DFT results

With EV93, we obtain for the (11-20) surface of LaScNi2Si2 (P-3m1) (4.1 Å film) a density of states within about 0.2 eV of the Fermi level of 0.862 states/eV per atom. With DFT-LDA, we obtain for a (001) slab of Al (aluminum) (#213) (film thickness 8.7 Å) a density of states within about 0.2 eV of the Fermi level of 0.393 states/eV per atom.